First-principles data

HSE06-D3(BJ)//r2SCAN+rVV10 predicts that the reaction N-H* + MoCl5 → N-MoCl4* + HCl at a full inhibitor layer of 2,2,6,6-tetramethyl-3,5-heptanedione (enol) (bound by Hthd + NH2* → C11H19O2* + NH3; 1.7 per nm²), less one molecule per cell, on amorphous Si₃N₄ film surface with NH₂ and NH site densities of 4.3 and 4.3 nm⁻², respectively (1.16 nm² cell) (remark: not checked against measurements; an unconfirmed saddle; its edge-sharing tetrahedra may be unusually reactive; one patch of a glass that a learned potential made; the reference layer relaxed to a lower form; the slab has a lower form) has a ΔE_TS (vs. separated reactants) of -1.38 eV and a shift of the transition-state energy by the inhibitor, inhibited less uninhibited surface, each at its best site of -0.11 eV. optB88-vdW//r2SCAN+rVV10 gives the reaction O-H* + MoO2Cl2 → O-MoO2Cl* + HCl at a full inhibitor layer of pinacolborane (bound by HBpin + H* → BC6H12O2* + H2; 2.8 per nm²) on amorphous SiO₂ with 4.1 OH/nm² (1.45 nm² cell) (remark: not checked against measurements; one patch of a glass that a learned potential made; the reference layer relaxed to a lower form; the slab has a lower form) a ΔE_TS (vs. separated reactants) of 1.14 eV, an activation energy from the adsorbed state of 1.75 eV, a ΔE_r for forming the adsorbed products from the non-interacting reactants of 1.00 eV and an energy of the separated products relative to the separated reactants of 0.94 eV. r2SCAN+rVV10 predicts that the reaction [S]* + Ru(EtCp)2 → EtCp* + [S]Ru(EtCp) (Ru(EtCp)2 = bis(ethylcyclopentadienyl)ruthenium) at a full inhibitor layer of benzenethiol (bound by PhSH → C6H5* + S* + ½ H2; 1.9 per nm²) on clean (0001) facet of Ru (1.57 nm² cell) (remark: not checked against measurements; from a constrained structure, not a true saddle) has a ΔE_TS (vs. separated reactants) of 1.93 eV and an activation energy from the adsorbed state of 2.84 eV. ωB97M-V//r2SCAN+rVV10 gives the reaction O-H* + Ru(tmm)(CO)3 → O-Ru(CO)3(tmm·H)* (Ru(tmm)(CO)3 = tricarbonyl(trimethylenemethane)ruthenium) at a full inhibitor layer of (dimethylamino)trimethylsilane (bound by SiMe3(NMe2) + H* → SiC3H9* + C2H7N; 2.5 per nm²) on amorphous HfO2 with 6.7 OH per nm² (1.19 nm² cell) (remark: not checked against measurements; from a constrained structure, not a true saddle; one patch of a glass that a learned potential made) a ΔE_TS (vs. separated reactants) of 1.52 eV, an activation energy from the adsorbed state of 2.34 eV and a shift of the transition-state energy by the inhibitor, inhibited less uninhibited surface, each at its best site of 0.97 eV. ωB97M-V//r2SCAN+rVV10 predicts that the reaction WCl5 → WCl4* + Cl* on amorphous Al₂O₃ with 7.2 OH/nm² (1.11 nm² cell) (remark: r2SCAN+rVV10 missed its lab check on barriers; a higher saddle may lie on the way; an unconfirmed saddle; one patch of a glass that a learned potential made; other bonds change too; the slab has a lower form) has a ΔE_TS (vs. separated reactants) of -1.94 eV. optB88-vdW//r2SCAN+rVV10 gives the reaction MoCl5 → MoCl4* + Cl* at a full inhibitor layer of butyl(dimethylamino)dimethylsilane (bound by SiMe2(nBu)(NMe2) → SiC8H20N* + ½ H2; 2.0 per nm²), less one molecule per cell, on bare W(110) (1.48 nm² cell) (remark: not checked against measurements; from a constrained structure, not a true saddle) a ΔE_TS (vs. separated reactants) of -5.80 eV and a shift of the transition-state energy by the inhibitor, inhibited less uninhibited surface, each at its best site of 0.20 eV.